Calculated properties

Ta10Rh5H4 [P42/mnm] by r2SCAN+rVV10 => mass density 15.11 g/cm^3, energy relative to the most stable decomposition products 82 meV/atom, atomisation energy per atom 6.66 eV/atom, Fermi-level density of states 0.69 per eV per atom
Ca3In4N2 [I4/mmm] by r2SCAN+rVV10 => mass density 5.35 g/cm^3, energy relative to the most stable decomposition products 82 meV/atom, atomisation energy per atom 3.59 eV/atom, Fermi-level density of states 0.24 per eV per atom
Ba8Zr3O14 [P2/c] by DFT (r2SCAN) => mass density 5.91 g/cm^3, energy relative to the most stable decomposition products 35 meV/atom, atomisation energy per atom 6.17 eV/atom
Li15Mg6Cu15Sb4 [P-3m1] by DFT (r2SCAN) => mass density 4.42 g/cm^3, energy relative to the most stable decomposition products 22 meV/atom, atomisation energy per atom 2.90 eV/atom, Fermi-level density of states 0.23 per eV per atom
SrHgSn [P63mc] by r2SCANh => mass density 7.79 g/cm^3
Mg2Pd4Si [P4/mmm] by DFT (r2SCAN) => mass density 7.66 g/cm^3, energy relative to the most stable decomposition products 81 meV/atom, atomisation energy per atom 4.13 eV/atom, Fermi-level density of states 0.22 per eV per atom
MgGa2Te4 [I-4] by r2SCAN+rVV10 => mass density 5.01 g/cm^3, energy relative to the most stable decomposition products -5 meV/atom, atomisation energy per atom 3.13 eV/atom
Li4ScSeBr5 [C2/m] by DFT (r2SCAN) => mass density 3.64 g/cm^3, energy relative to the most stable decomposition products 58 meV/atom, atomisation energy per atom 3.52 eV/atom
K2TlTaS4 [P21], no spin by r2SCAN+rVV10 => mass density 4.34 g/cm^3, atomisation energy per atom 4.35 eV/atom
Ta3Co [Pm-3n] by r2SCAN+rVV10 => mass density 15.62 g/cm^3, energy relative to the most stable decomposition products 97 meV/atom, atomisation energy per atom 7.54 eV/atom, Fermi-level density of states 0.49 per eV per atom
GdIrH2 [Cmcm] by DFT (r2SCAN) => mass density 11.67 g/cm^3, energy relative to the most stable decomposition products 3 meV/atom, atomisation energy per atom 4.67 eV/atom, Fermi-level density of states 0.10 per eV per atom
TaPdPt2 [I4/mmm] by DFT (r2SCAN) => mass density 18.26 g/cm^3, energy relative to the most stable decomposition products -34 meV/atom, atomisation energy per atom 6.55 eV/atom, Fermi-level density of states 0.35 per eV per atom